[DFT-r2SCAN] bulk Si (Fd-3m) containing Mn_Si defects at a site fraction of 1.56% (7.7×10²⁰ cm⁻³), periodic dopant array, charge state q = 0, cell fixed to the undoped r2SCAN lattice, local symmetry -43m, no SOC (remark: not checked against measurements; the valence band edge is ill-defined): first moment of the minority-spin Mn d-derived conduction-band level, measured from the VBM = 1.60 eV, minimum energy of the minority-spin Mn d band within the conduction band, measured from the valence-band edge = 0.86 eV, highest energy of the minority-spin Mn d-like states in the conduction band above the top of the valence band = 2.29 eV, filling fraction of the minority-spin Mn d level resonant with the conduction band = 0.0 %, Mn site projection of the spin-minority Mn d-derived conduction-band state = 48 %
[DFT-HSE06] monoclinic hafnia, (Y(Hf)–Li(i)) defect complex, charge +1, spin 1/2, about C1 symmetry, nucleus: O with 3 Hf at 2.04 to 2.18 Å, 2.65 Å from the atom with the most spin (remark: a lower, rearranged state exists): ¹⁷O principal hyperfine coupling constant (smallest in magnitude) = 1.03 MHz, ¹⁷O A-tensor eigenvalue of intermediate magnitude = 1.57 MHz, ¹⁷O HFC principal value Aii (greatest in magnitude) = -46.9 MHz, core-polarisation term of the isotropic ¹⁷O HFCC = 13.6 MHz